DFT results

## WSi2 in I4/mmm, randomly placed interstitial O atoms, 5.8 per 100 lattice sites
PBEsol results
minimum interatomic distance r_min for O-O pairs: 2.23 Å
shortest O–W distance: 2.02 Å
shortest O–Si distance: 1.63 Å
minimum interatomic distance r_min for W-W pairs: 2.89 Å
shortest W–Si distance: 2.36 Å
minimum interatomic distance r_min for Si-Si pairs: 2.31 Å

## ZrSi2 (zirconium disilicide) in #63, O atoms dispersed at random in the lattice interstices, 2.9 per 100 lattice sites
PBEsol results
minimum interatomic distance r_min for O-O pairs: 3.06 Å
shortest O–Zr distance: 2.08 Å
shortest O–Si distance: 1.65 Å
minimum interatomic distance r_min for Zr-Zr pairs: 3.48 Å
shortest Zr–Si distance: 2.60 Å
minimum interatomic distance r_min for Si-Si pairs: 2.35 Å

## CoAl in Pm-3m, randomly placed interstitial O atoms, 2.8 per 100 lattice sites
PBEsol results
remark: the interstitials may not be on their most stable site
minimum interatomic distance r_min for O-O pairs: 2.64 Å
shortest O–Al distance: 1.80 Å
shortest O–Co distance: 1.82 Å
minimum interatomic distance r_min for Al-Al pairs: 2.74 Å
shortest Al–Co distance: 2.26 Å
minimum interatomic distance r_min for Co-Co pairs: 2.51 Å

## IrSi in Pnma, randomly placed interstitial O atoms, 3.0 per 100 lattice sites
PBEsol results
minimum interatomic distance r_min for O-O pairs: 4.98 Å
shortest O–Ir distance: 2.07 Å
shortest O–Si distance: 1.67 Å
minimum interatomic distance r_min for Ir-Ir pairs: 2.67 Å
shortest Ir–Si distance: 2.23 Å
minimum interatomic distance r_min for Si-Si pairs: 2.51 Å